First-principles data

| Crystal | Space group | Theory | Result |
|---|---|---|---|
| rhombohedral Hf3Ru4Ga | R-3m | r²SCAN | electrons per atom (filled shells, Hf 5d) 2.8; band centre from the Fermi level (filled shells, Hf 5d) -2.64 eV; electrons per atom (filled shells, Ru 4d) 7.4; band centre from the Fermi level (filled shells, Ru 4d) -2.24 eV; electrons per atom (filled shells, Ga 4s) 1.1; band centre from the Fermi level (filled shells, Ga 4s) -7.04 eV |
| tetragonal CsAg2AsO4 | I-42m | r²SCAN | electrons per atom (filled shells, Cs 5p) 5.9; band centre from the valence band top (filled shells, Cs 5p) -6.99 eV; electrons per atom (filled shells, Ag 4d) 9.9; band centre from the valence band top (filled shells, Ag 4d) -1.94 eV; electrons per atom (filled shells, As 4s) 0.5; band centre from the valence band top (filled shells, As 4s) -8.99 eV |
| monoclinic Pd3GaSn | P21/m | r²SCAN | electrons per atom (filled shells, Pd 4d) 9.3; band centre from the Fermi level (filled shells, Pd 4d) -3.15 eV; electrons per atom (filled shells, Ga 4s) 1.1; band centre from the Fermi level (filled shells, Ga 4s) -7.15 eV; electrons per atom (filled shells, Ga 4p) 2.1; band centre from the Fermi level (filled shells, Ga 4p) -3.75 eV |
| tetragonal BaPt2SnSb | P4/nmm | r²SCAN | electrons per atom (filled shells, Ba 5p) 6.0; band centre from the Fermi level (filled shells, Ba 5p) -13.37 eV; electrons per atom (filled shells, Pt 5d) 9.2; band centre from the Fermi level (filled shells, Pt 5d) -3.31 eV; electrons per atom (filled shells, Sn 5s) 1.5; band centre from the Fermi level (filled shells, Sn 5s) -7.55 eV |
| hexagonal ThAgSn | P63/mmc | r²SCAN | electrons per atom (filled shells, Sn 5s) 1.3; band centre from the Fermi level (filled shells, Sn 5s) -7.86 eV; electrons per atom (filled shells, Sn 5p) 3.1; band centre from the Fermi level (filled shells, Sn 5p) -2.49 eV |
| triclinic C9H10N2S | P-1 | r2SCAN+rVV10 | electrons per atom (filled shells, S 3p) 4.3; band centre from the valence band top (filled shells, S 3p) -1.38 eV |
| cubic NbNiSn | F-43m | r²SCAN | electrons per atom (filled shells, Nb 4d) 4.3; band centre from the Fermi level (filled shells, Nb 4d) -3.09 eV; electrons per atom (filled shells, Ni 3d) 8.8; band centre from the Fermi level (filled shells, Ni 3d) -3.23 eV; electrons per atom (filled shells, Sn 5s) 1.3; band centre from the Fermi level (filled shells, Sn 5s) -8.99 eV |
| MnTa2Se2S4 | Cc | r2SCAN+rVV10 | electrons per atom (filled shells, Mn 3d) 5.5; band centre from the Fermi level (filled shells, Mn 3d) -2.97 eV; electrons per atom (filled shells, Ta 5d) 3.8; electrons per atom (filled shells, Se 4p) 4.4; band centre from the Fermi level (filled shells, Se 4p) -3.31 eV; electrons per atom (filled shells, S 3p) 4.4 |